We ran LAK on BeHfSi (space group No. 194) (remark: doubtful: it includes the strain energy of another functional's geometry) and found that its formation energy is -0.64 eV/atom.
We ran PBEsol on Ti3RhPt2 (space group No. 123) and found that its formation energy is -0.86 eV/atom.
We ran r2SCAN on CaNi3Si2 (space group No. 191) and found that its density of states within about 0.4 eV of the Fermi level is 0.532 states/eV per atom.
When the point defect Ag_Pd (q = 0) (next to 6 Ag, 4 Pd and 2 Sn) in Pd6Ag5Sn (space group No. 10) (24-atom simulation cell, with respect to the elemental phases) is calculated with r2SCAN, the formation energy is 0.42 eV.
When a (100) slab of BeHgZn3Te5 (space group No. 44) (d_slab = 4.3 Å) is calculated with HSE06, the calculated band gap is 2.51 eV.
We ran r2SCAN on a (110)-oriented slab of Y5Te (ca. 13 Å thick, outermost yttrium exchanged for scandium) and found that its work function is 2.92 eV.
When a (010) slab of LaSbP2 (space group No. 8) (d_slab = 4.0 Å) is calculated with PBEsol+D3(BJ), the ionization potential is 5.32 eV.
We ran HSE06 on a neutral Ni-on-In antisite (site 1 of 2) in NiIn2Te4 (space group I-4) (35-atom cell, from the pure elements) (remark: doubtful: it includes the strain energy of another functional's geometry) and found that its formation energy is 1.07 eV.
When GdCo9Si2 (space group No. 141) is calculated with PBEsol, the elastic constant C13 is 129.9 GPa, the elastic constant C33 is 333.1 GPa, the elastic constant C44 is 85.81 GPa, the largest spin moment on one atom is 6.849 μB and the Poisson's ratio (Hill average) is 0.302.
We ran r2SCAN on a (11-20) slab of BaBePH (space group No. 156) (d_slab = 6.0 Å) and found that its ionization potential is 3.72 eV.
We ran r2SCAN+SOC on Ti5Zn2Ga5 (space group No. 12) and found that its density of states within about 0.4 eV of the Fermi level is 0.541 states/eV per atom.
We ran SevenNet-l3i5 (machine-learned potential) on Ta substituting for Ti in TiNi2ZnAl4 (space group I4/mmm) (1 in 4) and found that its substitution energy is 0.61 eV.
When a (100) slab of LaAg2Al2 (space group No. 129) (d_slab = 8.8 Å) is calculated with HSEsol, the work function is 3.86 eV.
When Nb substituting for Ti in MoSi2-type Ti2Pd (space group I4/mmm) (1 in 18) is calculated with SOGGA, the density of states within about 0.4 eV of the Fermi level is 0.807 states/eV per atom.
When Pd6AlSn2 (space group P-62m) is calculated with PBEsol, the density of states within about 0.2 eV of the Fermi level is 0.326 states/eV per atom.
When Ca2RhAgN (space group No. 123) is calculated with BEEF-vdW, the density of states within about 0.4 eV of the Fermi level is 0.402 states/eV per atom, the shear modulus (Hill average) is 37.21 GPa, the Young's modulus (Hill average) is 94.24 GPa, the elastic constant C11 is 103.5 GPa, the elastic constant C12 is 19.59 GPa and the elastic constant C13 is 41.04 GPa.
When the point defect Sn_Fe in L12 Fe3Pt (on 1 of 24 sublattice sites) is calculated with HSE06 (remark: doubtful: the cells may differ in a second way, such as a distortion that only some of them made, so their differences needn't come from the stated change), the substitution energy is -1.17 eV.
We ran TPSS on SrIr2O6 (space group No. 162) and found that its density of states within about 0.4 eV of the Fermi level is 0.634 states/eV per atom, its spin polarisation near the Fermi level is 7.91 % and its largest spin moment on one atom is 0.548 μB.
We ran HSE06 on a (100) slab of Pt4Cu (space group No. 87) (d_slab = 9.1 Å) and found that its work function is 5.20 eV.
We ran vdW-DF2 on a (11-20) slab of MgSc2Se (space group No. 166) (d_slab = 5.4 Å) and found that its work function is 3.57 eV.
We ran HSE06 on the point defect V_Te (q = 0) (site 1 of 4) in WMo3S4Te4 (space group No. 8) (24-atom simulation cell, with respect to the elemental phases) (remark: doubtful: it includes the strain energy of another functional's geometry) and found that its formation energy is 2.39 eV.
We ran PBEsol on the (010) surface of VWGeSi3 (space group Amm2) (4.5 Å film) and found that its density of states within about 0.2 eV of the Fermi level is 0.968 states/eV per atom.
When a (010) slab of Sc5HfZn6 (space group No. 65) (d_slab = 20.9 Å) is calculated with WC, the work function is 2.97 eV.
When Pt3Al2 (space group No. 194) is calculated with r2SCAN+SOC, the density of states within about 0.4 eV of the Fermi level is 0.224 states/eV per atom.
We ran r2SCAN on a (100) slab of Au5Cu4Ga2 (space group No. 12) (d_slab = 4.3 Å) (remark: doubtful: it includes the strain energy of another functional's geometry) and found that its surface energy is 1.17 J/m2.
We ran r2SCAN on the (11-20) surface of SrCuBi (space group P63/mmc) (6.9 Å film) and found that its ionization potential is 3.81 eV.
When the point defect Ca_Sr (12-fold site) in Sr9In3O2 (space group No. 164) (on 1 of 18 sublattice sites) is calculated with r2SCAN, the substitution energy is -0.09 eV.
When CaAu2Zn5 (space group No. 71) is calculated with PBEsol, the elastic Debye temperature is 180.1 K.
We ran MS-PBEl on the point defect V_Se (q = 0) in Li2RaGeSe4 (space group No. 121) (simulation box of 32 atoms) and found that its calculated widest gap near the Fermi level is 1.540 eV and its calculated gap between filled and empty levels is 1.540 eV.
We ran LDA+U on the point defect V_O (q = 0) (4-fold site) in CaFeGaO4 (space group No. 63) (simulation box of 28 atoms) (remark: doubtful: the moment doesn't fit the electron count, so bands are partly filled on this k-mesh) and found that its net spin moment of the cell is 1.71 μB and its largest spin moment on one atom is 4.070 μB.
When the point defect P_Ga (6-fold site) in Ca2Ga2O5 (space group No. 46) (on 1 of 8 sublattice sites) is calculated with LDA (remark: doubtful: it includes the strain energy of another functional's geometry), the substitution energy is 2.76 eV.
We ran r2SCAN+D3(BJ)+SOC on Al2AsSb (space group P3m1) and found that its hole mass (harmonic mean over directions) is 0.249 m_e.